Computed values

1. a-SiO2 with 4.1 OH/nm², reaction O-H* + O-HfBr3* → (O)2HfBr2* + HBr (later ligand exchange; following O-H* + HfBr4 → O-HfBr3* + HBr; the grafted Hf is bonded to one O and one OH of the surface), 1.45 nm² slab cell: r2SCAN+rVV10 (remark: one patch of a glass that a learned potential made) transition-state interatomic distance of the H–Br bond made in the reaction 1.56 Å, TS bond length of the O–H bond that is cleaved 1.42 Å, TS bond length of the Hf–Br bond that is cleaved 2.97 Å, lower-bound estimate of the transition structure's imaginary frequency 316 cm^-1